## cubic RuAl (Pm-3m), under uniaxial strain perpendicular to (110), in-plane lattice parameters fixed
DFT-r2SCAN results
remark: run without spin, though a magnetic state lies lower at the highest stress
min. phonon freq. (12% tensile strain, small-supercell q-points, excl. Γ acoustic modes, imaginary if < 0): 1.99 THz
min. phonon freq. (15% tensile strain, small-supercell q-points, excl. Γ acoustic modes, imaginary if < 0): 1.62 THz

## CO2 adsorbed on 4H-SiC(0001), with one OH on each top Si atom, coverage 1.02 per nm², intact
ωB97M-V//r2SCAN+rVV10 results
remark: not checked against measurements; an idealized termination
adsorption energy, defined as E(adsorbate/surface) − E(surface) − E(free adsorbate): -0.25 eV

## isolated slab of 6 cation layers cut parallel to the (001) plane of β-Ga2O3 (space group C2/m), orientation referred to a 12.2 Å × 3.0 Å × 5.8 Å cell, 2×1 periodic cell, after adsorption of 2 H2O per 37 Å² on each face
r2SCAN+rVV10 results
remark: not checked against measurements
average bond length in cation layer 1 from the surface (averaged over both surfaces): 1.923 angstrom
average bond length in cation layer 2 from the surface (averaged over both surfaces): 1.931 angstrom
average bond length in cation layer 3 from the surface (averaged over both surfaces): 1.930 angstrom

## the reaction N(CH3)2* + H2O* → HN(CH3)2* + OH* on Mo(111)
rev-vdW-DF2 results
remark: not checked against measurements
ΔrE for separately adsorbed species: -0.45 eV

## bare TiN(100), ethanol adsorbed, 1.16 nm² cell
r2SCAN+rVV10 results
μ_cell(after adsorption) − μ_cell(before adsorption), positive for the positive end outward: 0.25 e Å
work function change upon adsorption: -0.40 eV
zero-point vibrational energy correction to E_ads: 0.04 eV
adsorption entropy ΔS_ads at 250 °C and 1 bar, harmonic approximation: -160 J/(mol K)

## an O vacancy in a stack of amorphous SiO2 between Pt(111) electrodes, 1.5 Å from the electrode's outer plane at interface 1, at a site bonded to 2 Pt + 1 Si, 9.9×10¹³ per cm²
LAK results
remark: one site in one model; run without spin
Bader charge transfer from defect to electrode, in electrons gained by the electrode: 1.11

## otherwise H-covered Si(001)-2×1, reaction Ge2H5* → GeH* + GeH4(g) (elimination from an adsorbed fragment; the group's GeH3 leaves with one of its own H atoms) at the two atoms of one dimer (Si-Ge2H5 and Si-H), 2.36 nm² cell
r2SCAN+rVV10 results
remark: the saddle covers only part of the step
transition-state interatomic distance of the Ge–H bond made in the reaction: 1.80 angstrom
R(Ge-Ge) in the transition-state geometry, bond broken: 2.56 angstrom
d(Ge–H) at the TS (bond cleaved): 1.74 angstrom
lower bound on the imaginary mode frequency at the first-order saddle point: 243 1/cm

## isolated neutral Mg–Au atom pair, energies in the center-of-mass system, collision at zero impact parameter, lowest state found
scalar-relativistic CCSD(T) results
remark: not checked against measurements
minimum interatomic separation R_min in a collision at 1 eV: 1.877 angstrom
minimum interatomic separation R_min in a collision at 3 eV: 1.762 angstrom
minimum interatomic separation R_min in a collision at 10 eV: 1.553 angstrom
minimum interatomic separation R_min in a collision at 30 eV: 1.314 angstrom
minimum interatomic separation R_min in a collision at 100 eV: 1.041 angstrom
minimum interatomic separation R_min in a collision at 300 eV: 0.791 angstrom

## WAl5 (P6322), (10-11) surface, outer planes as cut: Al/Al/Al/Al at depths of 0.0/0.3/0.6/1.0 Å, number 3 by rising energy of 3 such terminations, which differ deeper down
rev-vdW-DF2 results
remark: not checked against measurements
specific surface energy (at mid-range chemical potentials): 1.61 J/m^2
specific surface energy (Al-poor limit): 1.62 J/m^2
specific surface energy (Al-rich limit): 1.60 J/m^2

## rutile TiO2 with 1 Ti replaced by Hf in a supercell of 8 formula units, epitaxial (110) film fully strained on a MoO2 substrate, monoclinic Cm, parent rutile axes a ≤ b, monodomain, 0 K, strain held fixed
r2SCAN+rVV10 with PBEsol's Born charges and ε∞ results
remark: this method missed its lab check; for one orientation of the dopants; the cell is polar, so this may be a frozen ferroelectric's response; undoped rutile TiO2 comes out much too soft
large-signal εr (E ⊥ film plane, ±1 MV/cm): 71.6
induced polarization along the film normal at E = 1 MV/cm: 6.25 μC/cm²
stored energy density at an out-of-plane field of 1 MV/cm: 3.08 J/cm³

## [Ru(C2O4)(H2O)4]⁺(aq), octahedral, doublet, ligand bound by 2 carboxyl O; ligand, in any protonation state: oxalate
B3LYP-D4/C-PCM with 12 explicit outer waters results
mean length of the Ru–O bonds to the ligand's carboxyl donors: 2.033 angstrom
mean Ru–O(aqua) distance: 2.058 angstrom
number of H-bonds donated to outer-shell waters: 8
no. of H-bonds accepted from outer H₂O: 4

## amorphous In-Ga-Zn oxide (In:Ga:Zn = 1:1:4), Ga atom (bonded to 5 O; 3.16 Å from the defect) at interstitial H (charge +1; as a hydroxyl; nearest metals Zn at 2.3 Å, Zn at 2.4 Å, Zn at 2.4 Å, In at 2.5 Å and Zn at 2.6 Å)
DFT-r2SCAN results
remark: such values missed their lab check; a learned potential made the glass; includes a lasting rearrangement of the glass; the sign means little, as η is near 1
nuclear quadrupole coupling constant C_Q of ⁷¹Ga: -17.3 MHz
quadrupolar asymmetry parameter ηQ: 0.91

## α-cristobalite SiO2(101) with 4.9 F per nm², etch step (*O)SiF3 + HF(g) + H2O(g) → *OH + H2O(g) + SiF4(g) (HF breaking the last Si-O back bond, with H2O as the proton's relay; once the site has reacted with 2 HF), 1.63 nm² cell
r2SCAN+rVV10 results
remark: not checked against measurements
total binding energy of the two coadsorbed reactants relative to the free molecules and surface (negative if bound): -1.24 eV
ΔE (separated reactants → separated products): -0.13 eV
reaction energy before product desorption (relative to isolated reactants): -1.21 eV
desorption energy E_des of both gas-phase products: 1.08 eV

## layered hexagonal (held flat) Al0.75Sc0.25N with Zn on 2.08% of the cation sites and Si on 2.08% of the cation sites, stress-free, one quasi-random Al34Sc12SiZnN48 cell
r2SCAN+rVV10 results
effective number of nearest neighbors of Si: 4.4
mean interatomic distance from Si to its bonded neighbors: 1.843 angstrom
effective number of nearest neighbors of N: 4.5
mean interatomic distance from N to its bonded neighbors: 1.993 angstrom

## amorphous Al2O3 with 7.2 OH per nm², carrying the product of O-H* + Mo(NMe2)4 → O-Mo(NMe2)3* + HNMe2, reaction Mo(NMe2)3* + H2 → MoH(NMe2)2* + HNMe2, 1.11 nm² cell
ωB97M-V//r2SCAN+rVV10 results
remark: not checked against measurements; one patch of a glass that a learned potential made; the path was followed in a higher electronic state; the precursor's own reaction is doubtful; the slab has a lower form
ΔE_des (gaseous product): 1.60 eV

## SiCl(CH3)2 on Cu(111)
r2SCAN+rVV10//rev-vdW-DF2 results
remark: the same calculation in rev-vdW-DF2 missed its lab check
E_f (vs. CH4(g), SiH4(g), HCl(g), H2(g)): -1.32 eV

## Ru (0001), bare, reaction HfCp(NMe2)3 → Hf(C5H5)(NMe2)2* + NMe2* (HfCp(NMe2)3 = (cyclopentadienyl)tris(dimethylamido)hafnium) at a full inhibitor layer of 1,2,4-triazole (bound by triazole → C2H3N3*; 3.8 per nm²), slab cell with a surface area of 1.57 nm²
rev-vdW-DF2//r2SCAN+rVV10 results
remark: not checked against measurements; a structure isn't fully relaxed; from a constrained structure, not a true saddle; the inhibitors move aside, over an unknown barrier
ETS − E(separated reactants): 2.15 eV
Ea from the adsorbed state: 2.91 eV
transition-state destabilization by the inhibitor (positive if raised), inhibited minus uninhibited surface at their respective best sites: 3.92 eV

## gas-phase reaction Bi(NMe2) → Bi + NMe2
a collision-limit estimate on ωB97M(2)//PBE0-D3(BJ) results
remark: not checked against measurements; a ground state's spin is unsure
maximum possible log10 k∞ at 200 °C, k∞ in s⁻¹: -0.5
maximum possible log10 k∞ at 300 °C, k∞ in s⁻¹: 2.3
maximum possible log10 k∞ at 400 °C, k∞ in s⁻¹: 4.3

## La in place of Hf at the 180° domain wall on (100) in polar orthorhombic (Pca21) Hf0.5Zr0.5O2, with the tetragonal pattern reversed and the polar layers in register, cations ordered in planes that alternate along c, charge -1, defect at (0, 0, 0) of the non-polar parent's cell, one defect per 51 Å² of wall, wall moving with oxygen crossing the cation plane
HSE06 on r2SCAN+rVV10 geometries results
remark: not checked against measurements; the wall slides freely from some places; uncorrected for its images' field, which can attract the wall
highest overall energy barrier for domain-wall motion past the defect in the easier direction: 0.488 eV
largest overall uphill energy for the domain wall to get past the defect, harder of the two directions: 0.555 eV

## gaseous Zn(NH2NH)(C2H5)
ωB97X-D3(BJ) results
electric dipole magnitude: 1.34 D

## the gas-phase silylation Cu(iPr-amd) + Si2H6 → Cu(SiH3) + SiH3N(C(CH3)(NCH(CH3)2))(CH(CH3)2), iPr-amd: N,N'-diisopropylacetamidinate
ωB97M-V//ωB97X-D3(BJ) results
remark: not checked against measurements
298 K reaction enthalpy: -54.7 kJ mol⁻¹
reaction Gibbs energy ΔrG at 100 °C and 1 bar: -52.2 kJ mol⁻¹
reaction Gibbs energy ΔrG at 200 °C and 1 bar: -51.6 kJ mol⁻¹
reaction Gibbs energy ΔrG at 300 °C and 1 bar: -50.9 kJ mol⁻¹
reaction Gibbs energy ΔrG at 400 °C and 1 bar: -50.2 kJ mol⁻¹

## one K atom on free-standing monolayer graphene with a V2 defect singly H-terminated at all 4 rim sites, at the top of the penetration barrier
r2SCAN+rVV10 results
remark: the spin state depends on the k-mesh
Hirshfeld magnetic moment of K: 0.02 Bohr magnetons
total magnetization: 1 Bohr magnetons

## MgO (Fm-3m), B on Mg's site, charge 0, spin 1/2, about C3v symmetry, nucleus: Mg with 6 O at 2.03 to 2.12 Å and 1 B at 2.53 Å, 2.53 Å from the atom with the most spin, mean of 3 alike
PBEsol on HSE06 geometries results
remark: the isotropic part lacks core polarization
²⁵Mg Fermi contact term a_iso: -6.46 MHz
b(²⁵Mg) = (A∥ − a)/2: -0.13 MHz

## cation-codoped polar orthorhombic HfO2 containing Gd (12.5% of cation sites) and Nb (12.5% of cation sites), mechanically free, single SQS configuration Hf24Gd4Nb4O64, uniform polarization flip, spacer layers turn polar and polar layers turn into spacers
DFT-PBEsol results
remark: not checked against measurements
barrier height for polarization switching: 41.9 meV per formula unit
reaction energy of polarization switching, E_final − E_initial, without dopant rearrangement: -7.5 meV per formula unit
Ps = ΔP/2 along the c axis: 52.9 μC/cm²

## amorphous Si3N4 with surface densities of 4.3 NH2 and 4.3 NH per nm², reaction N-H* + SiHCl3 → N-SiHCl2* + HCl, slab cell with a surface area of 1.16 nm²
rev-vdW-DF2//r2SCAN+rVV10 results
remark: r2SCAN+rVV10 missed its lab check on barriers; includes a surface proton's move; its edge-sharing tetrahedra may be unusually reactive; one patch of a glass that a learned potential made; the slab has a lower form
Ea from the adsorbed state: 0.53 eV

## amorphous In-Zn oxide (In:Zn = 1:1), In atom (neighbours O at 2.16, 2.22, 2.22, 2.25, 2.26 and 2.28 Å; nearest metal Zn at 2.89 Å; 4.84 Å from the defect) at an O vacancy (charge +1; the missing O was bonded to 1 In and 2 Zn; nearest metals Zn at 1.7 Å, Zn at 2.0 Å, In at 2.4 Å, In at 3.4 Å and Zn at 3.6 Å)
DFT-r2SCAN results
remark: not checked against measurements; a learned potential made the glass; the structure isn't a minimum in HSE06; it may ionize in a larger cell; this method's Ga and In couplings were 30 to 70% too small in two measured radicals; the isotropic part lacks core polarization; this form is never the stable one in HSE06
Fermi contact term for ¹¹⁵In: 124 MHz
principal value of A(¹¹⁵In) with the smallest magnitude: 123 MHz
principal value of A(¹¹⁵In) with the second-largest magnitude: 124 MHz
¹¹⁵In hyperfine coupling tensor principal component (largest in magnitude): 126 MHz

## solution equilibrium Cl^- + [FeCl5(H2O)]^2- <=> [FeCl6]^3- + H2O with water as the solvent
ωB97M-V/SMD//B3LYP-D4 with no outer waters results
remark: this method missed its lab check; the method's mean absolute error on like measurements is 8.1 log units
log10 of the association constant at 25 °C: -4.5
standard reaction Gibbs energy at 25 °C: 25.6 kJ mol⁻¹

## dissociative electron capture by gaseous AlI3 to give AlI2⁻ and atomic iodine
B2GP-PLYP-D3(BJ)//ωB97X-D3(BJ) results
remark: not checked against measurements
thermodynamic energy threshold E_thr at 0 K: 0.77 eV

## the aqueous half-reaction [MoO2(H2O)4]²⁺ + e⁻ ⇌ [MoO(OH)2(H2O)3]⁺
r2SCAN-D4/SMD//B3LYP-D4 with 12 explicit outer waters results
remark: the method's mean absolute error on like measurements is 0.30 V
standard-state reduction potential referenced to SHE: 0.10 V

## a 3-layer stack of BN in Ab Bc Ab stacking, sites lettered from the bottom, anions in capitals
rev-vdW-DF2 results
remark: not checked against measurements
E_VBM − E_vac (top side): -6.030 eV
conduction band edge with respect to the vacuum level above the slab: -1.685 eV

## a parallel bilayer of MoSe2 in AbA BcB stacking, at -1% biaxial strain, sites lettered from the bottom, anions in capitals
DFT (LDA) results
remark: not checked against measurements
E_VBM − E_vac (top side): -5.426 eV
conduction band edge with respect to the vacuum level above the slab: -4.244 eV

## gas-phase ion-pair formation e⁻ + InH3(NHMe2) → InH3⁻ + HNMe2⁺ + e⁻
PBE0-D3(BJ)//ωB97X-D3(BJ) results
remark: not checked against measurements
thermodynamic energy threshold E_thr at 0 K: 8.34 eV